r2SCAN+rVV10 run on PdPtSn₂S₈ (P1̄, No. 2) finished: electron effective mass m* = 0.58 mₑ
HSE run on ZrRuFeSn (F4̄3m, No. 216), +2.4% uniaxial strain parallel to [110] finished: calculated minimum direct band gap = 1.120 eV
HSE run on TiNb3S5Se3 (P3m1) finished: calculated energy band gap = 0.00 eV
vdW-DF3-opt2 run on TaIrRhAl (I4̄m2, No. 119) finished: formation energy = -0.75 eV atom⁻¹
GGA-PBEsol run on KBeSb (P6₃/mmc, No. 194) finished: lowest q = 0 optical phonon frequency ν_opt (minus sign if imaginary) = 46.67 cm⁻¹
mBJ run on zinc metasilicate (ZnSiO₃) (C2/m, No. 12) finished: calculated energy band gap = 4.69 eV
MACE-MPA-0 (machine-learned potential) run on RbLiCd₃O₄ (Cm, No. 8) finished: bulk modulus = 59 GPa
r²SCAN run on molybdic oxide (MoO₃) (P6₃, No. 173), under biaxial strain of -1.2% in the (101̄0) plane (remark: without LO-TO splitting) finished: highest Γ-point phonon frequency = 989 cm⁻¹; vs lab value: unstrained MoO3 (Pnma): highest zone-centre phonon 1004 cm⁻¹ (298 K, b_u Mo-O stretch, infrared)